Crystal; System; Functional; Remark; Atomic s spin population ρs in the PAW sphere [electrons]
a-InGaZnO (In:Ga:Zn = 1:4:1); "H atom (neighbours Ga at 1.66 Å (which has 3 O), Ga at 1.84 Å (4 O); nearest O at 2.69 and 2.72 Å) at an O vacancy holding one H (charge 0; as H on metal; the missing O was bonded to 1 In and 2 Ga; nearest metals Ga at 1.7 Å, Ga at 2.1 Å, In at 3.0 Å, Ga at 3.2 Å and Ga at 3.3 Å)"; HSE06 on r2SCAN geometries; "a learned potential made the glass; it may ionize in a larger cell; this form is never the stable one in HSE06"; 0.002